First-principles data

MgSc4Al6O16 [P2/c, No. 13] was studied in DD-r2SCANH, where its calculated energy gap equals 7.56 eV.

The (211) surface of Fe3B2 [P4/mbm] was studied in DFT (r2SCAN), where its E_surf equals 2.66 J m⁻².

Within DFT (r2SCAN), Ca2MoH6 [Fm-3m, No. 225] is found to have a cell volume per atom of 11.4 Å³/atom.

Within DFT (r2SCAN), the (3-1-21) facet of Ra9Pd6O2 [R-3, No. 148] is found to have a vacuum work function of 2.33 eV.